Calculated properties

reaction Mo(HN(CH3)2)(N(CH3)2)3(NH2)* → Mo(N(CH3)2)3(NH2)* + HN(CH3)2* on Mo/N-terminated β-Mo2N(001)
functional: harmonic transition-state theory on rev-vdW-DF2
remark: this method missed its lab check on barriers; the barrier may be too low, as DFT didn't follow the whole path
base-10 logarithm of the forward reaction rate constant in s⁻¹ at 200 °C: 7.3
base-10 logarithm of the forward reaction rate constant in s⁻¹ at 300 °C: 8.6
base-10 logarithm of the forward reaction rate constant in s⁻¹ at 400 °C: 9.5
lg(k_rev/s⁻¹) at 300 °C, site-normalised, unit coverages: -3.5

GaAs (space group F-43m) doped with 3.4×10²⁰ cm⁻³ Zr occupying 1.56% of the Ga sublattice, periodic dopants in the neutral charge state, lattice vectors of the r2SCAN-relaxed undoped host, spin-orbit effects omitted
functional: LAK on r²SCAN geometries
remark: not checked against measurements
conduction-band velocity normalised to the undoped value, after correction for supercell folding, at the energy to which one electron per dopant would fill the band: 0.90
spectral weight of the unfolded conduction band at the hypothetical E_F for n = N_dopant: 87 %
site-projected CB weight on Zr (at the filling level for 1 electron/dopant): 6.0 %
projection of the pristine host conduction band onto the atom the dopant replaces, at the Fermi energy assuming one electron per dopant: 0.9 %

a-In–Ga–Zn–O with cation ratio In:Ga:Zn = 1:3:6, O atom (bonded to 1 In and 2 Zn at 1.92 to 2.07 Å), pristine, quenched model 7
functional: DFT-r2SCAN
remark: such values missed their lab check; a learned potential made the glass
¹⁷O quadrupolar coupling constant C_Q: 3.86 MHz
asymmetry parameter of the nuclear quadrupole interaction: 0.57

interstitial H near the interface of SiO2 on Si0.75Ge0.25(110) strained to Si, 2.2 Å into the Si0.75Ge0.25 from interface 1, bonded to 2 Si at charge +1, bonded to 1 Si at charge -1
functional: DFT-HSE06
remark: one site in one model; this method missed its lab check
disproportionation energy U_eff for 2 D^q → D^(q+1) + D^(q−1), q = 0: 0.33 eV

amorphous In-Ga oxide (In:Ga = 2:1), O atom (neighbours Ga at 1.85 Å (which has 4 O), Ga at 1.86 Å (4 O), In at 2.21 Å (4 O)), defect-free, quenched sample 1, 1 eV broadening, energy scale calibrated to ZnO's measured peak
functional: r²SCAN with a full core hole
remark: such values missed their lab check; a learned potential made the glass
X-ray absorption onset E_onset at the O K edge (0.25 Mb criterion): 532.48 eV
centroid energy of the O K-edge absorption spectrum between 528 and 548 eV: 538.54 eV
O K-edge XANES peak energy (peak 1 of 3): 534.6 eV
absorption peak position E_peak at the O K edge (peak 2 of 3): 537.2 eV
energy of the 3rd of 3 absorption maxima at the oxygen K edge: 545.1 eV

a-In–Ga–Zn–O with cation ratio In:Ga:Zn = 2:1:3, Zn atom (bonded to 4 O; 3.88 Å from the defect) at interstitial H (charge -1; as a hydroxyl; nearest metals Zn at 2.5 Å, Zn at 2.5 Å, In at 2.7 Å, Ga at 2.7 Å and Zn at 3.2 Å)
functional: DFT-r2SCAN
remark: such values missed their lab check; a learned potential made the glass; it may ionize in a larger cell; metals trap two of the electrons, and in HSE06 such forms are almost never as stable as charge +1
zinc-67 quadrupolar coupling C_Q: 26.9 MHz
asymmetry parameter of the nuclear quadrupole interaction: 0.51

Ge(100)(2×1)-Cl (one Cl atop each dimer atom) with 6.3 F per nm² substituted for Cl, removal of one surface atom as GeF4(g), 1.28 nm^2 surface supercell
functional: RPBE//r²SCAN+rVV10
remark: not checked against measurements; an upper bound
E_rem, lowest value among the sites found, any ligands sourced from the surface: 2.51 eV

α-cristobalite SiO2(101) with 4.9 single silanols per nm², gain peak (mostly the antisymmetric C-H stretch of CH3 bonded to C) in the infrared difference spectrum (after less before, reacting groups only, field normal to the surface, 20 cm-1 line width) of the step O-SiMe3* + ZnEt2 → O-ZnEt* + SiMe3Et (earlier: SiMe3(NMe2) binds at O-H and loses NMe2 as HNMe2), 1.6 nm² cell
functional: r²SCAN+rVV10
remark: not checked against measurements; the product may have lower forms
IR band strength gained per cell, quoted for a single line with the same peak height: 19 km/mol

Si-H cleavage by OH⁻(aq) in SiH(SiH3)(OH)-H (cluster model for Si), explicit solvation by 3 further H2O, 1 mol dm⁻³ etchant, by an associative mechanism
functional: PBE0-D3(BJ)/SMD//B3LYP-D4
remark: this method missed its lab check
G(reactant complex) − G(separated reactants) at 25 °C: -13.5 kJ/mol
free energy of the Si–O bond-forming transition state TS1 relative to the isolated reactants at 25 °C: 40.1 kJ/mol
G(first intermediate, adduct) − G(separated reactants) at 25 °C: 18.1 kJ/mol
Gibbs free energy of TS2 (Si–H bond cleavage) relative to the separated reactants at 25 °C: 35.3 kJ/mol
ΔG of the second intermediate vs. separated reactants (bond broken, new group bound to the center, 25 °C): 8.5 kJ/mol
ΔG of the product complex vs. separated reactants (25 °C): -78.0 kJ/mol

amorphous Ga-Zn oxide (Ga:Zn = 1:1), O atom (bonded to 2 Ga and 1 Zn; 2.69 Å from the defect) at an O vacancy (charge +2; the missing O was bonded to 2 Ga and 1 Zn; nearest metals Ga at 1.9 Å, Zn at 2.0 Å, Ga at 2.7 Å, Ga at 3.3 Å and Zn at 3.4 Å)
functional: LAK on r²SCAN geometries
remark: such values missed their lab check; a learned potential made the glass
¹⁷O quadrupolar coupling constant C_Q: -5.14 MHz

Ti2AlC (space group P63/mmc), Ar trapped at a vacancy of Al, Ar next to 6 Ti and 6 Al, including the vacancy's formation, Ar taken from Ar gas, removed Al referred to the pure element
functional: r²SCAN+rVV10 on rescaled r²SCAN geometries
remark: not checked against measurements
solution energy E_sol excluding zero-point energy: 5.07 eV
solution energy E_sol with r²SCAN ZPE: 5.10 eV

CH3 adsorbed on Si-terminated NbSi2(10-12) precovered with 3.9 Cl per nm², cell cross-section 1.53 nm^2
functional: RPBE//rev-vdW-DF2
remark: the same calculation in rev-vdW-DF2 missed its lab check on clean surfaces
ΔE_ads (negative for stable adsorption): -2.14 eV
change in adsorption energy relative to the clean surface (positive = weaker binding): -0.11 eV

a free-standing (-111) film of 6 cation layers cut from monoclinic (P21/c) Hf0.5Zr0.5O2, Hf and Zr in alternate planes, 2×1 cell, bare, doped with 2 Y for Hf and 1 O vacancy per 88 Å² cell, dopants in the outermost cation layer
functional: r²SCAN+rVV10
remark: not checked against measurements; the k-mesh can miss a band edge
ionization energy of the surface near the dopants: 6.30 eV
IP (far surface): 6.84 eV
electron affinity E_ea of the film face nearer the dopant atoms: 2.35 eV
depth of the conduction band minimum below the vacuum level of the far face: 2.89 eV
theoretical E_g (counting any surface states): 3.95 eV

the gas-phase silylation Co(Me-amd)2 + Si2H6 → Co(Me-amd)(SiH3) + SiH3N(C(CH3)(NCH3))(CH3), Me-amd: N,N'-dimethylacetamidinate
functional: r²SCAN-D4//ωB97X-D3(BJ)
remark: not checked against measurements; the saddle lies below the separated products
enthalpic barrier on the quartet potential energy surface at 298 K with respect to infinitely separated reactants: 0.9 kJ/mol

diamond cubic Si (space group Fd-3m), gold–sodium complex (Au_Si–Na_i), charge +1, spin 1/2, about Cs symmetry, nucleus: Si with 4 Si at 2.35 to 2.36 Å, 3.77 Å from the atom with the most spin, mean of 2 alike
functional: PBEsol on HSE06 geometries
remark: the ground state is unsure; the isotropic part lacks core polarization
A_iso(²⁹Si): -15.2 MHz
axial component b of the ²⁹Si hyperfine tensor (A∥ = a + 2b): -4.15 MHz

5-coordinated surface site of GaF3 (01-12), ligand transfer F* + HI → I* + HF, which hands I to a top Ga atom (originally bonded to 5 F), 2.01 nm^2 surface supercell
functional: r²SCAN+rVV10
remark: the product has a lower form
ZPE correction to the reaction energy (separated reactants → separated products): 0.05 eV